At the transition-state theory on optB88-vdW//r2SCAN+rVV10 (no better than guessing on published processes) level, the initial uptake of bis(tert-butylimido)bis(dimethylamido)molybdenum after the inhibitor bis(dimethylamino)dimethylsilane (100 Pa; a layer with a one-molecule gap in each cell wherever it stays) on clean TiN(100) vs. a-SiO2 with 4.1 OH/nm² (precursor partial pressure 10 Pa) (remark: r2SCAN+rVV10 missed its lab check on sticking probabilities; first steps on ideal surfaces, not a film's selectivity; one patch of a glass that a learned potential made; the slab has a lower form; this approach missed its lab check on selectivity; uptake on SiO2 is rough; uptake on TiN(100) may be too high) shows a decades of uptake selectivity, TiN(100) over SiO2, at 150 °C of 2.6, a decades of uptake selectivity, TiN(100) over SiO2, at 250 °C of 4.4 and a decades of uptake selectivity, TiN(100) over SiO2, at 350 °C of 5.6.